formula & symmetry & case & functional & remark & result \\
\hline
amorphous In-Zn oxide (In:Zn = 1:2) & - & O atom (neighbours Zn at 1.93 Å (which has 4 O), Zn at 2.01 Å (5 O), Zn at 2.10 Å (4 O), In at 2.14 Å (5 O); 2.03 Å from the defect) at an O vacancy (charge +2; the missing O was bonded to 2 In and 2 Zn; nearest metals In at 2.4 Å, In at 2.4 Å, Zn at 2.5 Å, Zn at 2.5 Å and Zn at 2.8 Å), 1 eV broadening, energy scale calibrated to ZnO's measured peak & r2SCAN with a full core hole & such values missed their lab check; a learned potential made the glass; includes a lasting rearrangement of the glass & onset of the O K-edge absorption (where the cross-section reaches 0.25 Mb) 531.90 eV; centroid of the O K-edge absorption (over 528 to 548 eV) 538.18 eV; peak energy of the O K-edge absorption (1st of 2 peaks) 533.8 eV; peak energy of the O K-edge absorption (2nd of 2 peaks) 536.5 eV \\
a-Ga-Zn-O (cation ratio Ga:Zn = 1:1) & - & Zn atom (bonded to 5 O at 1.98 to 2.18 Å), no defects, quench #6 & r2SCAN with semicore states & such values missed their lab check; a learned potential made the glass; the sign means little, as η is near 1 & quadrupole coupling C_Q of ⁶⁷Zn -20.9 MHz \\
HfZrO4 & Pc & Si on Hf's site next to Si on Hf's site, polar orthorhombic phase, Hf and Zr in alternate (001) planes, charge +1, spin 1/2, about C1 symmetry, nucleus: O with 1 Si at 1.65 Å and 2 Zr at 2.18 to 2.34 Å, 2.56 Å from the atom with the most spin & DD-PBE0 on HSE06 geometries & a lower, rearranged state exists & isotropic ¹⁷O hyperfine coupling a -14.5 MHz; axial ¹⁷O hyperfine coupling b (A∥ = a + 2b) -9.74 MHz; quadrupole coupling eQVzz/h of ¹⁷O -4.24 MHz; net spin on the atom (in its Voronoi cell) 0.055 electrons \\
α-cristobalite SiO2(101) with 4.9 F per nm² & - & etch step (*O)2SiF2 + F(g) → (*O)SiF3 + *O• (F• breaking the Si-O back bond, from the Si side; once the site has reacted with 1 HF), 1.63 nm² cell & rev-vdW-DF2//r2SCAN+rVV10 & not checked against measurements; a structure isn't fully relaxed & adsorption energy before reaction (negative if bound) -0.54 eV \\
third saddle point along the reaction path for In–As bond rupture by HCl in water-solvated In(OH)$_{2}$(H$_{2}$O)-AsH$_{2}$ (cluster model for InAs) & - & 3 further explicit waters, etchant at 1 mol/L, its parts already together, a path on which the metal first binds the new group; at this point: In-As breaks & B3LYP-D4/C-PCM & - & magnitude of the imaginary frequency 42 cm-1 \\
fluorinated monoclinic HfO2(-111), with 18.3 F per nm² & - & one impact of a neutral 25 eV Ne atom, incident along the normal, aimed at a point 0.1 Å from the highest Hf atom, on a line that passes 0.54 Å from F 1.8 Å above the top and 0.10 Å from Hf at the top, slab at 0 K & RPBE on r2SCAN geometries & not checked against measurements; one trajectory, not a mean & lasting energy change (of the relaxed slab and whatever left it, at rest, over the untouched slab and the free projectile) 1.99 eV \\
amorphous In-Ga-Zn oxide (In:Ga:Zn = 1:1:2) & - & O atom (bonded to 1 In, 2 Ga and 1 Zn; 3.22 Å from the defect) at interstitial H (charge +1; as a hydroxyl; nearest metals Zn at 2.4 Å, In at 2.6 Å, In at 2.7 Å, Zn at 2.9 Å and Zn at 3.0 Å) & HSE06 on r2SCAN geometries & such values missed their lab check; a learned potential made the glass & quadrupole coupling C_Q of ¹⁷O 3.21 MHz \\
loss of H⁺ from [Bi(C$_{2}$H$_{5}$NO$_{2}$)(OH)(H$_{2}$O)$_{3}$]²⁺ to form [Bi(C$_{2}$H$_{4}$NO$_{2}$)(OH)(H$_{2}$O)$_{3}$]⁺ in aqueous solution & - & ligand, in any protonation state: glycinate & DLPNO-CCSD(T)/CBS//B3LYP-D4 plus ωB97M-V/SMD solvation with no outer waters and a literature proton hydration energy & the same calculation in ωB97M-V/SMD missed its lab check; the method's mean absolute error on like measurements is 4.4 log units & pKa at 25 °C 0.3 \\
interstitial oxygen close to the interface of SiO$_{2}$ with the (001) face of silicon (model 2) & - & 8.2 Å into the Si from interface 2, bonded to 2 Si at charge 0 & r2SCAN meta-GGA & one site in one model; shallow levels aren't counted & stable charge across the gap of Si 0.00 e \\
monoclinic ZrO2 & P21/c & Nb on Zr's site, charge 0, spin 1/2, about C1 symmetry, nucleus: O with 1 Nb at 2.00 Å and 2 Zr at 2.10 to 2.15 Å, 2.0 Å from the atom with the most spin & r2SCAN on HSE06 geometries & - & net spin on the atom (in its Voronoi cell) 0.025 electrons \\
Hf_Si near the o-Hf$_{0.5}$Zr$_{0.5}$O$_{2}$(100)/a-SiO$_{2}$ interface & - & interface 2, depth 2.1 Å into a-SiO$_{2}$, 4 oxygen neighbors & HSE06 hybrid DFT & one site in one model; includes a wider rearrangement of the stack; involves a charge at which the stack's own anions bond to each other; not converged with the cell's size; its depth differs with its charge; this method missed its lab check; includes rebonding & mass-weighted displacement ΔQ between the charge states (+2/0) 33.8 amu^½ Å \\
the reaction 1/2 [Al(CH3)2Cl]2(g) + 1/4 [CuCl]4(g) → Cu(s) + Al(CH3)Cl2(g) + CH3(g) & - & - & optB88-vdW//rev-vdW-DF2 & this method missed its lab check, putting depositions too far uphill & electronic reaction energy 1.30 eV; reaction free energy with each gas at 1 bar (200 °C) 0.30 eV; reaction free energy with each gas at 1 bar (300 °C) 0.12 eV; reaction free energy with each gas at 1 bar (400 °C) -0.06 eV \\
Ge & - & C$_{Ge}$–N$_{Ge}$ center, total spin moment of 0 μB in the -1 charge state and 1 μB in the -2 charge state, with a metastable structure in the -1 charge state & HSE06 hybrid DFT & it has rearranged away from the named sites; one charge is never the lowest (negative U); depends on the cell's size; such values missed their lab check & emission width at 0 K (electron capture at charge -1) 0.08 eV; emission width at 0 K (hole capture at charge -2) 0.05 eV \\
amorphous InGaZnO_x (In/Ga/Zn molar ratio 2/3/1) & - & O atom (neighbours Ga at 1.87 Å (which has 4 O), Zn at 1.89 Å (4 O), In at 2.15 Å (6 O), In at 2.20 Å (6 O); 3.97 Å from the defect) at an O vacancy (charge 0; the missing O was bonded to 1 In and 2 Ga; nearest metals In at 1.3 Å, Ga at 1.8 Å, Ga at 2.4 Å, In at 3.3 Å and Zn at 3.5 Å) & r2SCAN meta-GGA & not checked against measurements; a learned potential made the glass; with the core hole its sign may differ & initial-state O 1s binding-energy shift (relative to its element's mean in the defect-free film) 0.26 eV; initial-state O 1s binding-energy shift (relative to the same atom without the defect) 0.57 eV \\
α-Al$_{2}$O$_{3}$ & - & point defect Au$_{i}$, charge 0, spin 1/2, about C1 symmetry, nucleus: Al with 5 O at 1.79 to 1.95 Å, 2.28 Å from the atom with the most spin & HSE06 hybrid DFT & this charge is never the stable one & quadrupole coupling eQVzz/h of ²⁷Al -9.20 MHz; field-gradient asymmetry η 0.21; net spin on the atom (in its Voronoi cell) 0.059 electrons; net s spin on the atom (in its PAW sphere) 0.015 electrons; net p spin on the atom (in its PAW sphere) 0.017 electrons; net d spin on the atom (in its PAW sphere) 0.006 electrons \\
initially bare TiN(100), then modified (N replaced by O: 5.6 per nm²) & - & recoil ejection of Ti from the surface, kick along the outward normal to the Ti atom, which has 3 Ti-N and 2 Ti-O bonds to the surface and lies 0.27 Å below the highest atom, 0.71 nm² cell at 0 K & r2SCAN meta-GGA & not checked against measurements; the free atom's calculated spin isn't the real one's & frozen-atom removal energy (to take neutral Ti far away with every atom frozen) 7.81 eV \\
beta-Si3N4 & P63/m & interstitial Ir, charge -2, spin 1/2, about C3h symmetry, nucleus: Ir with 3 Si at 2.45 Å and 3 N at 2.57 Å, part of the defect and with the most spin & r2SCAN on HSE06 geometries & this charge is never the stable one & net spin on the atom (in its Voronoi cell) 0.363 electrons \\
interstitial F in amorphous In-Ga-Zn oxide (In:Ga:Zn = 1:3:2) & - & - & DD-PBE0 & a learned potential made the glass; not checked against measurements; a lower hop is often missed; one hop doesn't show how mobile it is & standard deviation over sites of the lowest single-hop barrier (charge -1, F moves to another place) 0.33 eV \\
bare MgO(100) surface & - & N atom (bonded to 2 C and Si, and to Mg of the surface; one of 2 alike) of intact adsorbed SiH2(NEt2)2, θ = 0.57 nm⁻² & r2SCAN on r2SCAN+rVV10 geometries & - & Bader charge of N (ground state) -1.51 e; Bader charge of N (with the core hole, counting its charge) -1.33 e; adsorbate's gain of Bader electrons with the core hole (which overstates the charge transfer) 0.14 \\
shorted MIM capacitor with a wurtzite Al$_{0.67}$Sc$_{0.33}$N(0001) dielectric and Pt(111) electrodes & - & 8 cation planes thick, ordered alloy with zigzag chains of the rarer cation, fcc Pt strained to fit the film, abrupt single-domain model, polarized from bottom to top, with one added N atom in the layer of cation plane 4 from the bottom, one per 55 Å², neutral cell, planes counted from the interface that the polarization points away from & r2SCAN+rVV10 & not checked against measurements & mean cation Bader charge in cation plane 1 2.23 e; mean cation Bader charge in cation plane 2 2.23 e; mean cation Bader charge in cation plane 3 2.23 e; mean cation Bader charge in cation plane 4 2.23 e; mean cation Bader charge in cation plane 5 2.23 e; mean cation Bader charge in cation plane 6 2.23 e \\
N on O's site near the interface of amorphous Al2O3 on amorphous InGaZn4O7 & - & 2.3 Å into the amorphous Al2O3 from interface 1, at a site bonded to 4 Al & TASK & one site in one model; the same calculation in HSE06 missed its lab check & effective correlation energy U (charge 0) 0.76 eV \\
4H-SiC & P6$_{3}$mc & As$_{Si}$–H$_{i}$ center, Si k-site, spin moment 0 μB at q = +2, 1 μB at q = +1, not the ground-state structure at q = +2 but a metastable one & HISS & one charge is never the lowest (negative U); the pair isn't bound at some charges; this method missed its lab check & transition level above valence band (+2/+1) 2.05 eV; transition level below conduction band (+2/+1) 1.63 eV \\
Hf$_{0.5}$Zr$_{0.5}$O$_{2}$ in the monoclinic P21/c phase, Sc substituting on 3.12% of cation sites and F on 1.56% of anion sites & - & zero external stress, random alloy modelled by one Zr$_{16}$Hf$_{15}$ScO$_{63}$F SQS & HSE06 on r2SCAN+rVV10 geometries & not checked against measurements & highest filled level relative to the polar Pca21 phase's (aligned at the anions) 0.01 eV; lowest empty level relative to the polar Pca21 phase's (aligned at the anions) -0.27 eV \\
single Sc atom on Te-deficient freestanding monolayer 1H-MoTe$_{2}$, one Te atom removed from the top surface & - & where the adatom comes to rest after approaching the upper face & r2SCAN+rVV10 & - & Bader charge of Sc 1.36 e; Hirshfeld moment of Sc 0.21 μB; net spin moment 1 μB; shortest Sc-Mo distance 2.74 Å; shortest Sc-Te distance 3.21 Å \\